Within PBEsol, Pt2CoNi2Al5 (No. 12) ([010] axis strained uniaxially by -1.6%) is found to have a lattice constant a of 12.91 Å, a lattice constant b of 4.042 Å, a lattice constant c of 5.134 Å, a density of 9.164 g/cm³, a mean distance to the nearest neighbour of 2.483 Å and a shortest distance from Al to its first shell of neighbours of 2.456 Å.
Within PBE, MgCu2 (I4/mmm) is found to have a lattice constant a of 3.122 Å, a density of 5.813 g/cm³, a mean distance to the nearest neighbour of 2.596 Å and a shortest distance from Cu to its first shell of neighbours of 2.530 Å. When MgCu2 (Fd-3m) is measured, the density is 5.7924 g/cm³ (single crystal, 200 K).
Within PBEsol, Ti4InAlN2 (P-6m2) (+2.4% biaxial strain in the (11-20) plane) is found to have a lattice constant a of 3.055 Å, a lattice constant c of 14.05 Å, a density of 5.379 g/cm³, a mean distance to the nearest neighbour of 2.287 Å, a shortest distance from Al to its first shell of neighbours of 2.880 Å and a longest distance from Al to its first shell of neighbours of 3.055 Å.
PbGeO3 (No. 161) was studied in PBE, where its lattice constant a equals 5.511 Å, its lattice constant c equals 13.49 Å, its density equals 9.207 g/cm³ and its mean distance to the nearest neighbour equals 2.095 Å. When PbGeO3 (phase not stated) is measured, the density is 6.54 g/cm³ (single crystal).
Within LDA, Sc4InN5 (R-3m) (-2% biaxial strain in the (0001) plane) is found to have a lattice constant a of 3.109 Å, a lattice constant c of 38.93 Å, a density of 5.574 g/cm³, a mean distance to the nearest neighbour of 2.204 Å, a shortest distance from N to its first shell of neighbours of 2.184 Å and a longest distance from N to its first shell of neighbours of 2.263 Å.
Within r2SCAN, ordered Mg0.25Zn0.75O (No. 8) is found to have a lattice constant a of 11.80 Å, a lattice constant b of 3.254 Å, a lattice constant c of 5.615 Å, a density of 4.982 g/cm³, a mean distance to the nearest neighbour of 1.968 Å and a β of the conventional cell of 118.4 °.
Within r2SCAN, GeSi3C3Sn (No. 156) (at p = 9 GPa) is found to have a lattice constant a of 3.305 Å, a lattice constant c of 11.24 Å, a density of 4.864 g/cm³, a mean distance to the nearest neighbour of 1.957 Å, a shortest distance from C to its first shell of neighbours of 1.829 Å and a longest distance from C to its first shell of neighbours of 2.189 Å.
MnFeNi6 (No. 123) (at p = 2.5 GPa) was studied in PBEsol, where its lattice constant a equals 3.483 Å, its lattice constant c equals 13.97 Å, its density equals 9.070 g/cm³, its mean distance to the nearest neighbour equals 2.452 Å, its shortest distance from Fe to its first shell of neighbours equals 2.441 Å and its longest distance from Fe to its first shell of neighbours equals 2.464 Å.
ordered In0.25Ga0.375Al0.375N (No. 6) was studied in PBE, where its lattice constant a equals 5.658 Å, its lattice constant b equals 3.266 Å, its lattice constant c equals 10.69 Å, its density equals 5.310 g/cm³, its mean distance to the nearest neighbour equals 1.947 Å and its β of the conventional cell equals 90.04 °.
HfSiO4 (No. 65) (biaxially strained by -3% in the (001) plane) was studied in PBE, where its lattice constant a equals 6.180 Å, its lattice constant b equals 6.366 Å, its lattice constant c equals 3.036 Å, its density equals 7.524 g/cm³, its mean distance to the nearest neighbour equals 1.837 Å and its shortest distance from Hf to its first shell of neighbours equals 2.040 Å. When unstrained HfSiO4 (phase not stated) is measured, the density is 6.97 g/cm³.
Within PBE+U, PbFe2F8 (No. 97) is found to have a lattice constant a of 5.291 Å and a lattice constant c of 11.88 Å.
Within PBE, Ta2NbAsO10 (No. 38) is found to have a lattice constant a of 7.023 Å, a lattice constant b of 7.034 Å, a lattice constant c of 9.276 Å, a density of 4.999 g/cm³, a mean distance to the nearest neighbour of 1.822 Å and a shortest distance from O to its first shell of neighbours of 1.718 Å.
BiSbS2 (No. 156) was studied in PBE+D3(BJ), where its lattice constant a equals 4.050 Å, its lattice constant c equals 21.69 Å, its density equals 6.385 g/cm³, its mean distance to the nearest neighbour equals 2.784 Å, its shortest distance from S to its first shell of neighbours equals 2.714 Å and its longest distance from S to its first shell of neighbours equals 2.982 Å.
TaMoS2Te2 (P3m1) (+1.6% biaxial strain in the (0001) plane) was studied in PBE+D3(BJ), where its lattice constant a equals 3.445 Å, its lattice constant c equals 12.66 Å, its density equals 7.611 g/cm³, its mean distance to the nearest neighbour equals 2.556 Å, its shortest distance from Mo to its first shell of neighbours equals 2.443 Å and its longest distance from Mo to its first shell of neighbours equals 2.729 Å.
ZrCuInBi (No. 129) (biaxially strained by -2% in the (001) plane) was studied in PBE, where its lattice constant a equals 4.089 Å, its lattice constant c equals 10.02 Å, its density equals 9.483 g/cm³, its mean distance to the nearest neighbour equals 2.857 Å, its shortest distance from Bi to its first shell of neighbours equals 2.781 Å and its longest distance from Bi to its first shell of neighbours equals 2.975 Å.
Within PBEsol, Co3Pt2Cu3 (No. 99) is found to have a lattice constant a of 3.645 Å, a lattice constant c of 7.262 Å, a density of 13.04 g/cm³, a mean distance to the nearest neighbour of 2.518 Å, a shortest distance from Co to its first shell of neighbours of 2.435 Å and a longest distance from Co to its first shell of neighbours of 2.674 Å.
Within PBEsol, Ir3Co5 (Cmm2) is found to have a lattice constant a of 5.174 Å, a lattice constant b of 7.216 Å, a lattice constant c of 5.096 Å, a density of 15.21 g/cm³ and a mean distance to the nearest neighbour of 2.475 Å.
Within PBEsol, ordered Sc0.5Ga0.5N (No. 156) is found to have a lattice constant a of 3.333 Å, a lattice constant c of 10.60 Å, a density of 4.648 g/cm³, a mean distance to the nearest neighbour of 1.994 Å, a shortest distance from N to its first shell of neighbours of 1.945 Å and a longest distance from N to its first shell of neighbours of 2.123 Å.
Within PBE, Ti4NiCu3Al4 (Pm) (-0.75% biaxial strain in the (001) plane) is found to have a lattice constant a of 4.937 Å, a lattice constant b of 8.006 Å, a lattice constant c of 4.992 Å, a density of 5.246 g/cm³, a mean distance to the nearest neighbour of 2.536 Å and a shortest distance from Cu to its first shell of neighbours of 2.388 Å.
NaAgClBr (No. 160) was studied in PBE, where its lattice constant a equals 4.145 Å, its lattice constant c equals 19.70 Å, its density equals 4.184 g/cm³ and its mean distance to the nearest neighbour equals 2.850 Å.
HfSi3O8 (No. 5) ([001] axis strained uniaxially by -0.8%) was studied in PBE, where its lattice constant a equals 7.544 Å, its lattice constant b equals 7.680 Å, its lattice constant c equals 7.543 Å, its density equals 2.969 g/cm³, its mean distance to the nearest neighbour equals 1.653 Å and its shortest distance from Hf to its first shell of neighbours equals 1.937 Å.
Pb3ZrSn2O9 (No. 65) was studied in r2SCAN, where its lattice constant a equals 5.802 Å, its lattice constant b equals 17.43 Å, its lattice constant c equals 4.120 Å, its density equals 8.720 g/cm³ and its mean distance to the nearest neighbour equals 2.179 Å.
DyFe2Al10 (No. 63) was studied in PBE, where its lattice constant a equals 8.931 Å, its lattice constant b equals 10.12 Å and its lattice constant c equals 8.974 Å.
Within PBEsol, HfWO5 (No. 6) is found to have a lattice constant a of 3.876 Å, a lattice constant b of 3.795 Å, a lattice constant c of 6.557 Å, a density of 7.711 g/cm³ and a mean distance to the nearest neighbour of 1.895 Å.